Calculated properties

| Crystal | Symmetry | Case | Theory | Remark | Result |
|---|---|---|---|---|---|
| a-SiO2 (4.1 OH/nm²) | - | O atom (in C8H20HfO4; bonded to C and Hf, and to Si of the surface) of reacted Hf(OEt)4 (split into C6H15HfO3 (on O) and C2H5O (on Si)), coverage 0.34 per nm² | r2SCAN ΔSCF on r2SCAN+rVV10 geometries | not checked against measurements; one small patch, and a learned potential made the glass; the surface is metastable, as it has a lower form; other products may be lower | core-level O 1s binding-energy shift (relative to O bonded to C and Hf in gaseous Hf(OEt)4, a mean over 4 such atoms) 1.70 eV; initial-state part of the O 1s shift (relative to O bonded to C and Hf in gaseous Hf(OEt)4, a mean over 4 such atoms) 1.97 eV; final-state (screening) part of the O 1s shift (relative to O bonded to C and Hf in gaseous Hf(OEt)4, a mean over 4 such atoms) -0.27 eV |
| one O atom on free-standing graphene with a single C vacancy whose 3 rim atoms are replaced by N | - | - | HSE06-D3(BJ) on r2SCAN+rVV10 geometries | r2SCAN+rVV10 missed the one such barrier measured; bonds of the sheet break open; partly strain, at r2SCAN+rVV10's lattice constant | activation energy for crossing the sheet from the site where it lands 2.49 eV; transition-state energy for permeation relative to the free atom -0.19 eV; ETS for penetration relative to ½ O2 2.49 eV; TS energy for passing through the layer relative to the pristine-layer adatom 1.41 eV |
| the aqueous equilibrium [Ag(CH2N5)(H2O)] ⇌ [Ag(CH2N5)(OH)]⁻ + H⁺ | - | ligand, in any protonation state: 5-aminotetrazolate | LC-ωPBE-D3(BJ)/SMD//B3LYP-D4 with no outer waters and a literature proton hydration energy | the same calculation in ωB97M-V/SMD missed its lab check; the method's mean absolute error on like measurements is 4.1 log units | −log₁₀ Ka (T = 25 °C) 12.4 |
| HfO4Zr | Pc | pair made of a W dopant on a Hf site and interstitial H (W_Hf–H_i), polar orthorhombic phase, Hf and Zr in alternate (001) planes, charge -1, spin 1, about C1 symmetry, nucleus: O with 2 Zr at 2.01 to 2.14 Å, 1 W at 2.05 Å and 1 H at 2.30 Å, 2.05 Å from the atom with the most spin | r2SCAN on HSE06 geometries | - | spin density integrated over the atom's Voronoi cell 0.101 electrons |
| HCl* dissociation to Cl* + H* on Al-terminated Al3Ta(110) at a preadsorbed C density of 9.3 nm⁻² | - | 1.4 nm² cell | rev-vdW-DF2 | this method missed its lab check on clean surfaces' barriers; the layer has a lower arrangement that the search missed; the barrier may be far too high, as the path may not begin at the reactant's lowest pose; the surface itself rearranges; the layer rearranges into a higher form than its reference, and a lower one may exist; the search may have missed a lower arrangement of the layer; may include a further rebuilding of the surface; any barrier to entering the layer is left out | apparent activation energy relative to the gas-phase reactant 0.09 eV |
| Ga2O3 in the amorphous phase | - | Ga atom (bonded to 4 O; 3.07 Å from the defect) at an O vacancy (charge +2; the missing O was bonded to 3 Ga; nearest metals Ga at 2.3 Å, Ga at 2.3 Å, Ga at 2.5 Å, Ga at 3.1 Å and Ga at 3.1 Å) | r2SCAN meta-GGA | not checked against measurements; a learned potential made the glass; without the cell's charged background, about 0.2 eV higher per unit of positive charge; with the core hole its sign may differ | Ga 1s BE shift (initial state only) vs. mean Ga BE of the defect-free film -0.02 eV; initial-state Ga 1s core-level binding energy shift relative to the same atom in the defect-free structure 0.57 eV |
| amorphous Ga-Zn oxide (Ga:Zn = 1:2) | - | Ga atom (bonded to 4 O; 2.97 Å from the defect) at an O vacancy holding one H (charge +1; as H on metal; the missing O was bonded to 2 Ga and 1 Zn; nearest metals Ga at 2.1 Å, Zn at 2.3 Å, Ga at 2.4 Å, Ga at 3.0 Å and Zn at 3.2 Å) | HSE06 on r2SCAN geometries | such values missed their lab check; a learned potential made the glass; includes a lasting rearrangement of the glass | ⁷¹Ga quadrupolar coupling constant C_Q 7.7 MHz |
| Ge(111), with one Br on each top Ge atom | - | etch step Br2(g) → Br (on a further Br) + Br (on the site's neighbour Br and a further Br), with none of the surface's bonds parted (the first reaction of Br2 near the Ge-Ge back bond of (*Ge)3GeBr), 1.25 nm² cell | r2SCAN+rVV10 | - | ZPE(TS) − ZPE(adsorbed reactant) 0.00 eV; ZPE correction to the transition-state energy relative to the separated reactants 0.00 eV; zero-point energy correction to the adsorption energy prior to reaction 0 eV; ZPE(product) − ZPE(separated reactants) 0.01 eV |
| amorphous In-Ga oxide (In:Ga = 2:1) | - | O atom (bonded to 2 In and 1 Ga; to 3 In and 1 Ga without the defect; 3.54 Å from the defect) at an O vacancy holding two H (charge 0; as two H on metals; the missing O was bonded to 2 In and 1 Ga; nearest metals Ga at 1.9 Å, In at 2.0 Å, In at 2.1 Å, In at 3.4 Å and In at 3.8 Å) | r2SCAN meta-GGA | such values missed their lab check; a learned potential made the glass; the structure isn't a minimum in HSE06; includes a lasting rearrangement of the glass | nuclear quadrupole coupling constant C_Q of ¹⁷O 1.77 MHz; quadrupolar asymmetry 0.77 |
| amorphous indium gallium zinc oxide with an atomic ratio of In:Ga:Zn = 3:2:1 | - | O atom (bonded to 1 In and 2 Ga; 2.93 Å from the defect) at interstitial H (charge +1; as a hydroxyl; nearest metals Ga at 2.5 Å, In at 2.6 Å, In at 2.8 Å, In at 3.1 Å and In at 3.3 Å) | r2SCAN meta-GGA | such values missed their lab check; a learned potential made the glass | nuclear quadrupole coupling constant C_Q of ¹⁷O 3.69 MHz; quadrupolar asymmetry 0.11 |
| vapor-phase protolysis InCp + PH3 → In(PH2) + C5H6 | - | - | PW6B95-D3(BJ)//ωB97X-D3(BJ) | - | ΔHr(T = 298 K) 108.8 kJ mol⁻¹ |
| 5-atom Pt nucleus on a Rh(111) substrate | - | lowest form found, unreacted with the surface | r2SCAN+rVV10 | this method missed its lab check; a larger cell may hold a lower, longer shape; the program warned about an electronic state; the slab's magnetism may be an artefact | island binding energy per atom with respect to well-separated adatoms (> 0 if bound) 0.56 eV; binding energy of one atom to the rest of the adsorbed cluster, relative to an isolated adatom (positive if bound) 0.99 eV; E/atom above the bulk metal 0.59 eV; Eb/n relative to isolated gas-phase atoms (positive = bound) 5.52 eV; splitting energy into 3-atom + 2-atom adsorbed clusters 1.06 eV |
| bare Mo(110) | - | band of the symmetric N-H stretch of NH2 bonded to two Mo (2 modes per cell) at the reacting site after the step N2H4 → NH2* + NH2* (N2H4 dissociates at its N-N bond), 1.1 nm² cell | r2SCAN+rVV10 | such values missed their lab check in r2SCAN+rVV10; the product may have lower forms | mean harmonic wavenumber weighted by IR intensity 3403 cm-1; ν_anh (Morse estimate) 3234 cm-1; harmonic wavenumber with deuterium substituted for hydrogen 2458 cm-1 |
| ZnO in the flat-layer P6_3/mmc-type hexagonal structure (planarity imposed), with Na on 16.7% and Ga on 16.7% of cation sites | - | stress-free, one quasi-random Zn32Na8Ga8O48 cell | HSE06 on r2SCAN+rVV10 geometries | not checked against measurements | E_VBM − E_VBM(wurtzite), aligned at the anions -0.29 eV; conduction band minimum relative to that of the wurtzite phase, anion-aligned 0.10 eV |
| a 2-atom Pt cluster on TiN(111), with a full layer of F in the places of the next N | - | lowest form found, including any reaction with the surface | r2SCAN+rVV10 | this method missed its lab check; may include a change of the surface itself; it reacts with the surface, and a lower structure may well be missing; an idealized termination | island binding energy per atom with respect to well-separated adatoms (> 0 if bound) 0.49 eV |
| the gas-phase oxidative addition Ir(C2H4)(acac) + HI → IrH(C2H4)(acac)I | - | acac: acetylacetonate | r2SCAN-D4//ωB97X-D3(BJ) | the same calculation in ωB97M-V missed its lab check on transition metals' reaction enthalpies | ΔHr(T = 298 K) -238.8 kJ mol⁻¹ |
| GaInO4Zn | P2/m | pair made of a W dopant on an In site and an In vacancy (W_In–V_In), Ga and Zn ordered in rows, charge -1, spin 1/2, on the In site with 6 O at a mean 2.19 Å and the In site with 6 O at a mean 2.19 Å, about C1 symmetry, nucleus: W with 6 O at 1.81 to 2.16 Å, part of the defect and with the most spin | PBEsol on HSE06 geometries | transition-metal guests' couplings missed their lab check; sensitive to the k-mesh; much of the isotropic part may be the PAW potential's error; the PAW potential made test molecules' isotropic parts too large; the orbital term is left out, and may be large; the isotropic part lacks core polarization | ¹⁸³W isotropic hyperfine coupling constant -41.3 MHz |
| 2H-AlN | - | pair made of a Hf dopant on an Al site and a N vacancy (Hf_Al–V_N), in its lowest form at each charge | DD-r2SCAN | not checked against measurements | min eig(Pij), elastic dipole tensor, q = -1, EF − E_VBM = 0 (positive for expansion) 2.4 eV; intermediate principal component of the defect elastic dipole in charge state -1, Fermi energy at the valence-band maximum, positive for a defect that expands the host 11.9 eV; maximum principal elastic dipole, charge -1, EF − E_VBM = 0 (positive for expansion) 16.4 eV |
| amorphous indium gallium zinc oxide with an atomic ratio of In:Ga:Zn = 2:1:3 | - | 12 non-hydroxyl O atoms (those within 4 Å of the defect) at interstitial H (charge +1; as a hydroxyl; nearest metals Ga at 2.5 Å, In at 2.5 Å, Ga at 2.8 Å, Zn at 2.9 Å and In at 2.9 Å) | r2SCAN meta-GGA | not checked against measurements; a learned potential made the glass; without the cell's charged background, about 0.2 eV higher per unit of positive charge | average initial-state O 1s BE shift vs. the same atoms in the defect-free cell 0.16 eV |
| C | Fd-3m | vanadium (V, which isn't a vacancy) on C's site, net spin 1 μB at charge 0 and 2 μB at charge -1 | HSE06 hybrid DFT | such values missed their lab check | E(q = 0, Req of q = -1) − E(q = 0, Req of q = 0) 0.05 eV; Huang–Rhys S of the final charge state 0 after a vertical transition at the geometry of charge state -1 0.59; effective phonon energy ħΩ in charge state 0, along the 0/-1 configuration coordinate 86 meV; E(q = -1, Req of q = 0) − E(q = -1, Req of q = -1) 0.05 eV; Huang–Rhys S of the final charge state -1 after a vertical transition at the geometry of charge state 0 0.60; effective phonon energy ħΩ in charge state -1, along the 0/-1 configuration coordinate 89 meV |
| amorphous gallium-zinc oxide (1:1 Ga:Zn) | - | O atom (bonded to 2 Ga and 1 Zn at 1.81 to 1.89 Å), defect-free, quenched sample 3 | HSE06 on r2SCAN geometries | such values missed their lab check; a learned potential made the glass | nuclear quadrupole coupling constant C_Q of ¹⁷O 5.40 MHz |
| reaction of Si(OH)F2-OH with the H2PO4⁻ ion in water that breaks the Si-O bond | - | 3 further explicit waters, etchant at 1 mol/L, associative path | PBE0-D3(BJ)/SMD//B3LYP-D4 | this method missed its lab check; the change with temperature is unreliable | base-10 logarithm of the per-bond Eyring rate in s⁻¹ at 80 °C and an etchant concentration of 1 mol L⁻¹ 5.8; base-10 logarithm of the per-bond Eyring rate in s⁻¹ at 160 °C and an etchant concentration of 1 mol L⁻¹ 6.4 |
| HF-induced splitting of SiF3-OSi(OH)3 (SiO2 model cluster) at its Si–O bond under aqueous conditions | - | 2 further explicit waters, etchant at 1 mol/L, associative path | ωB97M-V/SMD//B3LYP-D4 | this method missed its lab check | Gibbs free energy of the reactant complex relative to the separated reactants at 25 °C 18.6 kJ mol⁻¹; Gibbs free energy difference ΔG at 25 °C of transition state 1 (Si-F formation accompanied by H transfer) with respect to the sum of the isolated reactants 31.4 kJ mol⁻¹; ΔG for forming the first intermediate, an adduct, from the separate reactants at 25 °C 2.5 kJ mol⁻¹; Gibbs free energy ΔG at 25 °C of the second transition state, in which the Si–O bond forms and hydrogen is transferred, referenced to infinitely separated reactants 38.4 kJ mol⁻¹; relative Gibbs energy of the adduct INT2 (25 °C, separated reactants as zero) 6.9 kJ mol⁻¹; ΔG(TS3, Si–O cleavage + H transfer) vs. separated reactants at 25 °C 23.7 kJ mol⁻¹ |
| hexagonal GaN | - | interstitial Cl (Cl_i), charge +1 | r2SCAN meta-GGA | - | smallest eigenvalue of the on-site force-constant matrix of Cl 3.9 eV/Å²; intermediate principal on-site spring constant k_mid of chlorine 15.4 eV/Å²; maximum principal value of the onsite force-constant tensor Φii of the chlorine atom 36.2 eV/Å² |